When the (102) facet of magnesium beryllium telluride MgBeTe2 [I-42d] is calculated with r2SCAN, the ionization potential (IP) is 5.76 eV. When the (010) surface of Ag3AsSe4 [Pmn21] is calculated with r2SCAN, the ionization potential (IP) is 5.34 eV. We ran r2SCAN on the (10-11) surface of Mg3P2 [P-3m1] and found that its ionization potential (IP) is 3.97 eV. We ran r2SCAN+rVV10 on the (101) facet of SbSeBr (antimony selenobromide) [Pnma] and found that its ionization potential (IP) is 6.02 eV.